Simulation summary

Crystal, Symmetry, System, Theory, Remark, Substitution energy E_sub [eV]
C15 NaPt2, Fd-3m, "Sr substituting for Na, 1 in 8", DFT-PBE, doubtful, -2.01
NbCu, "P6_3/mmc, No. 194", "Ta on the Nb site (TaNb), 1 in 16", DFT-PBE, doubtful: it includes the strain energy of another functional's geometry, 0.02
scandium (Sc), "Fm-3m, No. 225", "substitutional Ta (TaSc), 1 in 27", DFT-r2SCAN, -, 0.41
dibarium stannate (Ba2SnO4), "I4/mmm, No. 139", "In on the Sn site (InSn), 1 in 5", PET-OMat-S (machine-learned potential), -, 1.71
ZrSnS4, "Imma, No. 74", "Se on the S site (SeS) (next to 1 Sn and 2 Zr), 1 in 16", DFT (LDA), -, 0.36
TiTaCN, R3m, "Sb substituting for Ta, 1 in 7", DFT-r2SCAN, -, 6.42
ThCr2Si2-type BaRh2As2, I4/mmm, "Pb substituting for As, 1 in 10", PET-OMat-S (machine-learned potential), -, 1.21
In2Ga3AlAs6, "P3m1, No. 156", "Mg on the Al site (MgAl), 1 in 4", DFT-PBE, -, 0.49
Ga4TeSe3, "P3m1, No. 156", "Br on the Se site (BrSe) (site 1 of 3), under +2.4% of biaxial strain in the (0001) plane, 1 in 12", r2SCAN+rVV10, doubtful: it includes the strain energy of another functional's geometry, 0.78
NbWSe3Te, P3m1, "Ta substituting for Nb, 1 in 4", r2SCAN+rVV10, doubtful: it includes the strain energy of another functional's geometry, 0.25
CeCo2Si2, "I4/mmm, No. 139", "Y on the Ce site (YCe), 1 in 5", PET-OMat-S (machine-learned potential), -, -0.33
Ge3Si3N8, "Pm, No. 6", "S on the N site (SN) (site 3 of 8), 1 in 16", DFT-PBE, doubtful: it includes the strain energy of another functional's geometry, 3.92
Zr3VC4, "Pm-3m, No. 221", "Mo on the vanadium site (Mo_V), 1 in 4", rev-vdW-DF2, doubtful: it includes the strain energy of another functional's geometry, 0.23
SnGe, "Imm2, No. 44", "P on the Ge site (PGe) (site 3 of 5), 1 in 15", DFT-r2SCAN, -, 0.38
2H-molybdenum(IV) selenide, -, "Fe on the Mo site (FeMo), 1 in 8", PBE+D3(BJ), -, 2.26
CaZnF4, "Cmmm, No. 65", "Al on the Ca site (AlCa), 1 in 4", DFT (LDA), doubtful: it includes the strain energy of another functional's geometry, 3.41